AgCu2PS4 [I-42m], N on S's site by HSE06 -> acceptor ionization energy (0/−) 0.47 eV, E_CBM - E(0/−) 2.06 eV
ZnIn2Te3Se [No. 1], tin on the indium site, at (0.24, 0.76, 0.48), Wyckoff 1a by r2SCAN+rVV10 with HSE06 band edges -> E(+/0) - E_VBM 1.06 eV, donor ionization energy (+/0) 0.58 eV, acceptor ionization energy (0/−) 1.22 eV, E_CBM - E(0/−) 0.42 eV
Ag2HgI4 [No. 111], sodium on the mercury site by r2SCAN+rVV10 with HSE06 band edges (remark: further charges may be stable) -> acceptor ionization energy (0/−) 0.05 eV, E_CBM - E(0/−) 1.98 eV
KF·2H2O [No. 26], potassium vacancy by DD-RSH-CAM (remark: further charges may be stable) -> acceptor ionization energy (0/−) 4.51 eV, E_CBM - E(0/−) 7.09 eV